DFT results

With DFT-PBEsol, we obtain for Sb substituting for Te in SrAgTeF in P4/nmm (1 in 8) a substitution energy of 1.18 eV. With r²SCAN+D3(BJ), we obtain for a Li-on-Mg substitution in antifluorite dimagnesium germanide (1 in 32) (remark: doubtful: it includes the strain energy of another functional's geometry) a substitution energy of -0.01 eV. With DFT-r2SCAN, we obtain for a Ta-on-Sc substitution in hexagonal Sc2Fe3Al in P63/mmc, hexagonal (1 in 12) a substitution energy of 0.34 eV. With DFT-HSE06, we obtain for a Sb-on-Y substitution in scheelite-type yttrium vanadate in I41/a, tetragonal (1 in 4) a substitution energy of 7.62 eV. Calculations on a Ge-on-Al substitution (next to 6 Ag and 4 Al) in monoclinic YAg7Al5 in C2, monoclinic (1 in 10) with DFT-PBEsol yield a substitution energy of 0.47 eV. With rev-vdW-DF2, we obtain for a Cu-on-Pd substitution (5-fold site) in tetragonal Y2Pd3ZnSi4 in P-4m2, tetragonal (1 in 12) (remark: doubtful: it includes the strain energy of another functional's geometry) a substitution energy of 0.94 eV. With DFT-PBEsol, we obtain for a Zr-on-Y substitution in trigonal Y3Pt2Au3 in P31m, trigonal (1 in 9) a substitution energy of 0.62 eV. Calculations on a Ga-on-Sn substitution in trigonal Ba3LaSn2O9 in P-3m1, trigonal (1 in 4) with DFT-HSE06 yield a substitution energy of 2.40 eV. Calculations on a Zn-on-In substitution (site 2 of 5) in trigonal In5AlAs4Sb2 in P3m1, trigonal (1 in 15) with DFT-r2SCAN yield a substitution energy of 0.51 eV. Calculations on a K-on-Sr substitution in orthorhombic strontium tin oxide in Imma, orthorhombic (1 in 6) with MS1 (remark: doubtful: it includes the strain energy of another functional's geometry) yield a substitution energy of 4.84 eV. Calculations on Cl substituting for S in Sc2S in P63mc (1 in 8) with GAM (remark: doubtful: it includes the strain energy of another functional's geometry) yield a substitution energy of 0.80 eV. Calculations on Mg substituting for In (next to 2 As and 2 P) in In2Ga4P3As3 in P1 (1 in 4) with DFT-r2SCAN (remark: doubtful) yield a substitution energy of -0.06 eV. With BEEF-vdW, we obtain for P substituting for Ge in VCoGe in F-43m (1 in 8) a substitution energy of -0.52 eV. With BEEF-vdW, we obtain for a Zn-on-Cu substitution in monoclinic Pd6CuAs in C2/m, monoclinic (1 in 4) (remark: doubtful: it includes the strain energy of another functional's geometry) a substitution energy of -0.66 eV. With optPBE-vdW, we obtain for a Mo-on-W substitution in monoclinic calcium wolframate in C2/c, monoclinic (1 in 4) a substitution energy of 0.48 eV. With r²SCAN+D3(BJ), we obtain for a Ga-on-Sn substitution in trigonal HfSnS2Se2 in P-3m1, trigonal (1 in 4) a substitution energy of 0.74 eV. With DFT-HSE06, we obtain for a Br-on-S substitution in tetragonal zirconium monosulfide in P4/nmm, tetragonal (1 in 16) a substitution energy of 2.23 eV. Calculations on a B-on-C substitution in Zr3AlC2 MAX phase (1 in 16) with DFT-PBEsol yield a substitution energy of 1.30 eV. With rMS-RPBEl, we obtain for a W-on-Zr substitution in cubic ZrNbCo4 in F-43m, cubic (1 in 4) (remark: doubtful: it includes the strain energy of another functional's geometry) a substitution energy of 0.77 eV. With DFT-r2SCAN, we obtain for an In-on-Y substitution in hexagonal yttrium disilicide (1 in 8) a substitution energy of 3.82 eV. With optB86b-vdW, we obtain for an O-on-S substitution in rhombohedral CuHfNS in R-3m, rhombohedral (1 in 8) (remark: doubtful: it includes the strain energy of another functional's geometry) a substitution energy of -1.03 eV. Calculations on an Au-on-Mg substitution in cubic MgScZnIn in F-43m, cubic (1 in 8) with PET-OMat-S (machine-learned potential) yield a substitution energy of -0.37 eV. With OFR2, we obtain for a Bi-on-Si substitution in epsilon-iron monosilicide in P213, cubic (1 in 16) (remark: doubtful: it includes the strain energy of another functional's geometry) a substitution energy of 5.08 eV. Calculations on N substituting for O in Ca4AsBiO in I4mm (1 in 5) with DFT-r2SCAN yield a substitution energy of 4.84 eV. With DFT-HSE06, we obtain for a Co-on-Al substitution in chalcopyrite lithium aluminum ditelluride (1 in 10) (remark: doubtful: it includes the strain energy of another functional's geometry) a substitution energy of 1.95 eV. Calculations on a Mo-on-Ti substitution (site 2 of 2) in monoclinic Ti3C2N in C2/m, monoclinic (1 in 15) with DFT-HSE06 (remark: doubtful: it includes the strain energy of another functional's geometry) yield a substitution energy of 2.45 eV. With DFT (LDA), we obtain for a Sn-on-Ge substitution (site 1 of 3) in orthorhombic Sc2Pt3IrGe4 in C222, orthorhombic (1 in 12) (remark: doubtful: it includes the strain energy of another functional's geometry) a substitution energy of 0.34 eV. With DFT-PBEsol, we obtain for an Au-on-Cu substitution (site 2 of 2) in 2H Cu3Al martensite (1 in 24) a substitution energy of -0.09 eV. Calculations on Br substituting for Cl in NaO2Cl in C2/c (1 in 6) with DFT (LDA) (remark: doubtful: it includes the strain energy of another functional's geometry) yield a substitution energy of 0.13 eV. Calculations on a Bi-on-Te substitution (site 1 of 3) in monoclinic Pb8Se3Te5 in P2/m, monoclinic (1 in 10) with DFT-PBEsol yield a substitution energy of 1.41 eV. Calculations on a P-on-S substitution (site 2 of 6) in a sheet of W4MoS6Te4 (1 in 18) with DFT-HSE06 (remark: doubtful: it includes the strain energy of another functional's geometry) yield a substitution energy of 1.92 eV. Calculations on a Zr-on-Nb substitution (12-fold site) in tetragonal Nb5Se4 in I4/m, tetragonal (1 in 15) with MS-B86bl (remark: doubtful: it includes the strain energy of another functional's geometry) yield a substitution energy of -0.29 eV.